W(110) on Sr-ended SrHfO3(101) (orthorhombic perovskite structure) | r²SCAN+rVV10 with HSE06 band edges | φ$_{Bn}$ 1.55 eV
Ni(111) on HfGeO4(001) (scheelite structure) | r²SCAN+rVV10 (remark: this method failed a lab check: a work of adhesion's change between two substrates) | work of separation W$_{sep}$ 1.27 J/m^2 | work of adhesion (lesser of the work of separation and twice the metal surface energy) 1.27 J/m^2 | equilibrium contact angle 119 °
1L ZrS$_2$/IrO$_2$(110) interface | r²SCAN+rVV10 | ideal work of separation (unrelaxed) 0.389 J/m^2 | interface distance d 2.264 Å | contact work function 6.039 eV | shift of the vacuum level caused by the 2D overlayer -0.135 eV
F-43m InP(110) on F-43m AlSb(110) | r²SCAN+rVV10 with HSE06 band edges (remark: this method missed its lab check) | electron barrier from AlSb into InP -0.86 eV